{"compound": "amorphous indium zinc oxide with an atomic In:Zn ratio of 5:1", "system": "In atom (bonded to 5 O and 1 H; to 6 O without the defect; 1.98 Å from the defect) at an O vacancy holding one H (charge +1; as H on metal; the missing O was bonded to 3 In; nearest metals In at 1.9 Å, In at 2.0 Å, In at 2.1 Å, In at 3.6 Å and In at 3.7 Å)", "method": "LAK on r²SCAN geometries", "remark": "such values missed their lab check, which had only other elements; a learned potential made the glass", "quadrupole coupling constant C_Q of ¹¹⁵In [MHz]": 203}
{"compound": "amorphous indium gallium oxide with an atomic In:Ga ratio of 2:1", "system": "In atom (bonded to 6 O at 2.10 to 2.60 Å), defect-free quenched configuration #3", "method": "HSE06 on r²SCAN geometries", "remark": "such values missed their lab check, which had only other elements; a learned potential made the glass", "quadrupole coupling constant C_Q of ¹¹⁵In [MHz]": 125}
{"compound": "amorphous indium zinc oxide with an atomic In:Zn ratio of 2:1", "system": "In atom (bonded to 5 O at 2.06 to 2.14 Å), defect-free quenched configuration #7", "method": "HSE06 on r²SCAN geometries", "remark": "such values missed their lab check, which had only other elements; a learned potential made the glass", "quadrupole coupling constant C_Q of ¹¹⁵In [MHz]": 156}
{"compound": "amorphous InGaZnO_x (In/Ga/Zn molar ratio 3/2/1)", "system": "In atom (bonded to 6 O at 2.08 to 2.28 Å), defect-free quenched configuration #8", "method": "DFT-r2SCAN", "remark": "such values missed their lab check, which had only other elements; a learned potential made the glass", "quadrupole coupling constant C_Q of ¹¹⁵In [MHz]": 199, "η (EFG)": 0.48}